Simulation summary

- RbAlH2 (Cmcm): DFT (r2SCAN) optical dielectric constant calculated with r2SCAN 4.98
- Cu2MgSnS4 (copper magnesium tin sulfide) (Pmn21): DFT (r2SCAN) optical dielectric constant calculated with r2SCAN 7.55
- lithium carbide (Li4C3) (C2/m): DFT (r2SCAN) optical dielectric constant calculated with r2SCAN 5.08
- BaSe2S (P21): DFT (r2SCAN) optical dielectric constant calculated with r2SCAN 6.53
- ordered CdTe0.25S0.75 (I-42m): DFT (r2SCAN) optical dielectric constant calculated with r2SCAN 6.08
- ScSbS3 (Pnma): DFT (r2SCAN) optical dielectric constant calculated with r2SCAN 8.08
- Rb2GeTeO6 (R3): DFT (r2SCAN) optical dielectric constant calculated with r2SCAN 3.11
- PbGe3Se4 (Pm): DFT (r2SCAN) optical dielectric constant calculated with r2SCAN 13.57
- calcium rhodium oxide (CaRh2O4) (Pnma): DFT (r2SCAN) optical dielectric constant calculated with r2SCAN 7.86
- alpha-potassium lutetium tungstate: DFT (r2SCAN) optical dielectric constant calculated with r2SCAN 4.15
- cubic perovskite lead hafnate: DFT (r2SCAN) optical dielectric constant calculated with r2SCAN 6.01
- barium silver scandium oxide (Ba2AgScO4) (P4/mmm): DFT (r2SCAN) optical dielectric constant calculated with r2SCAN 4.48
- Ca2MgGe2O7 (P-421m): DFT (r2SCAN) optical dielectric constant calculated with r2SCAN 2.97
- Sc2Se3 (Fddd): DFT (r2SCAN) optical dielectric constant calculated with r2SCAN 8.36
- Ba2GeAs2 (P21/c): DFT (r2SCAN) optical dielectric constant calculated with r2SCAN 9.98
- Cd4SiSe6 (Cc): DFT (r2SCAN) optical dielectric constant calculated with r2SCAN 6.60
- ordered Hg0.5Cd0.5Se0.5S0.5 (R3m): DFT (r2SCAN) optical dielectric constant calculated with r2SCAN 9.38
- w-aluminum nitride: DFT (r2SCAN) optical dielectric constant calculated with r2SCAN 4.19 [experimental value: electronic permittivity = 4.6]
- lanthanum rhenium oxide (La2ReO5) (I4/m): DFT (r2SCAN) optical dielectric constant calculated with r2SCAN 4.94
- potassium samarium selenide (KSmSe2) (R-3m): DFT (r2SCAN) optical dielectric constant calculated with r2SCAN 5.11
- magnesium titanium nitride (MgTiN2) (R-3m): DFT (r2SCAN) optical dielectric constant calculated with r2SCAN 9.99
- PbGeS2 (Pmc21): DFT (r2SCAN) optical dielectric constant calculated with r2SCAN 11.56
- lanthanum tungsten oxide (La2W2O9) (P-1): DFT (r2SCAN) optical dielectric constant calculated with r2SCAN 4.54
- calcium gallium phosphide (CaGa2P2) (P63/mmc): DFT (r2SCAN) optical dielectric constant calculated with r2SCAN 10.39
- ZnBeTe2 (I-42d): DFT (r2SCAN) optical dielectric constant calculated with r2SCAN 7.38
- La2GeS5 (P21/c): DFT (r2SCAN) optical dielectric constant calculated with r2SCAN 6.53
- Sr2SnO4 (strontium orthostannate) (Cmce): DFT (r2SCAN) optical dielectric constant calculated with r2SCAN 3.64
- CsCuZrSe3 (Cmcm): DFT (r2SCAN) optical dielectric constant calculated with r2SCAN 8.32
- silver magnesium indium telluride (AgMg2InTe4) (I-42m): DFT (r2SCAN) optical dielectric constant calculated with r2SCAN 6.67
- tetragonal double perovskite Sr2GaSbO6: DFT (r2SCAN) optical dielectric constant calculated with r2SCAN 3.99
- LiBiSi2O6 (C2/c): DFT (r2SCAN) optical dielectric constant calculated with r2SCAN 3.43
- strontium mercury sulfide (SrHgS2) (R-3m): DFT (r2SCAN) optical dielectric constant calculated with r2SCAN 3.91